Computed values

## Cu8Ga7O16Os [#1]
r2SCAN meta-GGA results
formation energy per atom: -1.19 eV/atom

## Ag2SSnTe2 [#36]
HSE06+D3 results
formation energy per atom: -0.15 eV/atom

## Ge64Pt [#166]
r2SCAN+rVV10 results
formation energy per atom: 0.03 eV/atom

## ScZr3 [#194]
DFT-LDA results
formation energy per atom: -0.02 eV/atom

## C2TaU [#166]
DFT (PBEsol) results
formation energy per atom: -0.52 eV/atom

## CaAl2Si6O16 [P1]
r2SCAN meta-GGA results
formation energy per atom: -3.10 eV/atom
experimental value: CaAl2Si6O16 (phase not stated): formation enthalpy -1828 kcal/mol, or -3.171 eV/atom (298 K)

## BSi3Zr5 [#193]
r2SCAN meta-GGA results
formation energy per atom: -0.87 eV/atom

## GeAs4Se8 [F-43m]
r2SCAN+rVV10 results
formation energy per atom: -0.13 eV/atom

## S3SbSc4 [#194]
r2SCAN meta-GGA results
formation energy per atom: -1.84 eV/atom

## In2MgTe4 [#82]
r2SCAN+rVV10 results
formation energy per atom: -0.61 eV/atom

## BeN2Ti4 [#63]
r2SCAN meta-GGA results
formation energy per atom: -1.28 eV/atom

## Al2BeN4Si [#31], spin-restricted
r2SCAN+rVV10 results
formation energy per atom: -1.54 eV/atom

## Ag4Pd3 [#166]
r2SCAN meta-GGA results
formation energy per atom: -0.07 eV/atom

## Pt2S3 [#166]
r2SCAN+rVV10 results
formation energy per atom: -0.40 eV/atom

## DyMg2In3 [Cmmm]
r2SCAN meta-GGA results
formation energy per atom: -0.38 eV/atom

## AlCSc2 MAX phase, spin-restricted
r2SCAN meta-GGA results
formation energy per atom: -0.52 eV/atom